Calculated properties

We ran r2SCAN meta-GGA on gamma-trisilicon tetranitride (space group Fd3̄m) and found that its unit-cell edge length a is 7.730 Å. Experimentally, Si3N4 (Fd-3m) has a = 7.734 Å (γ (cubic spinel), synchrotron radiation).

When Sn substituting for As (next to 3 Ga and 1 In) in InGa3N2As2 (space group Pm) (1 in 8) is calculated with r2SCAN meta-GGA, the unit-cell edge length a is 6.165 Å, the b lattice parameter is 3.580 Å, the c-axis length is 6.523 Å, the mean distance between the dopant and its 4 nearest neighbours is 2.592 Å and the relative change in mean atomic volume is 1.403 %.

When U₂PN₂ (space group I4/mmm) is calculated with DFT (PBEsol), the unit-cell edge length a is 3.693 Å, the c-axis length is 10.98 Å, the ρ_calc is 11.87 g/cm^3, the average nearest-neighbor distance is 2.378 Å and the average distance from P to its 22 nearest neighbors is 3.334 Å.

When Ni substituting for Au in Nb2Ru2Au (space group P4/mbm) (1 in 6) is calculated with r2SCAN meta-GGA, the unit-cell edge length a is 7.325 Å, the c-axis length is 3.049 Å, the mean distance between the dopant and its 14 nearest neighbours is 2.986 Å and the relative change in mean atomic volume is -0.721 %.

We ran r2SCAN meta-GGA on CuCoGaO4 (space group Imma) (remark: not the ground state) and found that its unit-cell edge length a is 5.824 Å, its b lattice parameter is 5.850 Å and its c-axis length is 8.352 Å.

We ran r2SCAN meta-GGA on chlorine on the selenium site (site 1 of 2) in Ga₂Ag₂Se₃Po (space group C2) (1 of 12 replaced) and found that its unit-cell edge length a is 13.04 Å, its b lattice parameter is 6.031 Å, its c-axis length is 6.268 Å, its mean distance between the dopant and its 4 nearest neighbours is 2.805 Å and its relative change in mean atomic volume is 1.654 %.

We ran r2SCAN meta-GGA on yttrium on the scandium site (site 1 of 2) in Sc₂S₃ (discandium trisulfide) (space group Fddd) (1 of 16 replaced) and found that its unit-cell edge length a is 7.432 Å, its b lattice parameter is 10.45 Å, its c-axis length is 22.27 Å, its mean distance between the dopant and its 6 nearest neighbours is 2.690 Å and its relative change in mean atomic volume is 1.277 %.

When Y₁₅TaIr₁₂Au₄ intermetallic (space group I4mm) is calculated with r2SCAN meta-GGA, the unit-cell edge length a is 6.842 Å and the c-axis length is 28.08 Å.

We ran DFT (PBEsol) on lead on the molybdenum site in powellite (calcium molybdenum oxide) (1 of 8 replaced) and found that its unit-cell edge length a is 5.233 Å, its c-axis length is 11.29 Å, its mean distance between the dopant and its 4 nearest neighbours is 2.076 Å and its relative change in mean atomic volume is 0.983 %.

When HfN (hafnium(III) nitride) (space group P6₃/mmc) is calculated with r2SCAN meta-GGA, the unit-cell edge length a is 3.171 Å and the c-axis length is 10.69 Å.

We ran DFT (PBEsol) on Na substituting for Sr in Sr2RuRhO6 (space group R-3) (1 in 6) and found that its unit-cell edge length a is 5.550 Å, its c-axis length is 13.20 Å, its mean distance between the dopant and its 9 nearest neighbours is 2.643 Å and its relative change in mean atomic volume is -1.568 %.

When gallium on the germanium site in ZnCu₂GeS₂Se₂ (space group Fmm2) (dopant: Ga, 20%) is calculated with r2SCAN meta-GGA, the unit-cell edge length a is 7.596 Å, the b lattice parameter is 7.727 Å, the c-axis length is 10.94 Å, the mean distance between the dopant and its 4 nearest neighbours is 2.353 Å and the relative change in mean atomic volume is -0.058 %.

When Rb4CdZnSn2 (space group C2/m) is calculated with r2SCAN meta-GGA, the unit-cell edge length a is 8.537 Å, the b lattice parameter is 11.41 Å, the c-axis length is 6.696 Å and the angle β between the conventional lattice vectors a and c is 91.10 degrees.

When C substituting for B (3-fold site) in Nb3B4 (space group C2/m) (1 in 20) is calculated with r2SCAN meta-GGA, the unit-cell edge length a is 4.563 Å, the b lattice parameter is 14.03 Å, the c-axis length is 3.140 Å, the mean distance between the dopant and its 3 nearest neighbours is 1.801 Å and the relative change in mean atomic volume is -0.418 %.

When SnGeS₂Se₂ (space group C2/m) is calculated with HSE06+D3, the unit-cell edge length a is 13.83 Å, the b lattice parameter is 3.610 Å, the c-axis length is 6.256 Å, the ρ_calc is 4.832 g/cm^3, the average nearest-neighbor distance is 2.498 Å and the average distance from Ge to its 6 nearest neighbors is 2.485 Å.

When palladium on the ruthenium site in Ru₃Pt intermetallic (space group P6₃/mmc) (1 of 18 replaced) is calculated with r2SCAN meta-GGA, the unit-cell edge length a is 5.452 Å, the c-axis length is 4.341 Å, the mean distance between the dopant and its 12 nearest neighbours is 2.728 Å and the relative change in mean atomic volume is 0.457 %.

When iodine on the sulfur site (next to 2 Sn and 1 Zr) in Sn₃ZrS₄Se₄ (space group C2/m) (1 of 8 replaced) is calculated with r2SCAN meta-GGA, the unit-cell edge length a is 13.12 Å, the b lattice parameter is 7.593 Å, the c-axis length is 7.730 Å, the mean distance between the dopant and its 3 nearest neighbours is 3.037 Å and the relative change in mean atomic volume is 3.315 %.

We ran r2SCAN meta-GGA on Pt substituting for Co (11-fold site) in CuCo2Sn2 (space group P2/c) (1 in 12) and found that its unit-cell edge length a is 4.094 Å, its b lattice parameter is 7.196 Å, its c-axis length is 5.237 Å, its mean distance between the dopant and its 11 nearest neighbours is 2.718 Å and its relative change in mean atomic volume is 1.804 %.

We ran r2SCAN meta-GGA on Fe3Pt4Ni5 (space group P-4m2) and found that its unit-cell edge length a is 3.746 Å and its c-axis length is 10.88 Å.

When arsenic on the silicon site (5-fold site) in calcium zinc silicide (CaZn₄Si₃) (space group P4/mmm) (dopant: As, 8.33%) is calculated with r2SCAN meta-GGA, the unit-cell edge length a is 4.282 Å, the c-axis length is 7.681 Å, the mean distance between the dopant and its 5 nearest neighbours is 2.581 Å and the relative change in mean atomic volume is 1.062 %.

When dinickel orthosilicate spinel is calculated with r2SCAN meta-GGA, the unit-cell edge length a is 8.041 Å. Experiment gives it a = 8.043 Å (γ (spinel), 296 K, X-ray diffraction).

We ran r2SCAN meta-GGA on indium on the platinum site in L12 Pt₃Ti (dopant: In, 16.7%) and found that its unit-cell edge length a is 3.980 Å, its mean distance between the dopant and its 12 nearest neighbours is 2.815 Å and its relative change in mean atomic volume is 4.609 %.

When Mn substituting for Pt (next to 8 Al, 1 Cu, 1 Ni and 4 Pt) in Pt2Ni3CuAl6 (space group Amm2) (1 in 4) is calculated with DFT (PBEsol), the unit-cell edge length a is 2.935 Å, the b lattice parameter is 5.873 Å, the c-axis length is 17.47 Å, the mean distance between the dopant and its 14 nearest neighbours is 2.718 Å and the relative change in mean atomic volume is -1.904 %.

When scandium hafnium nitride (Sc₅Hf₃N₈) (space group R3̄m) is calculated with r2SCAN meta-GGA, the unit-cell edge length a is 6.371 Å and the c-axis length is 15.61 Å.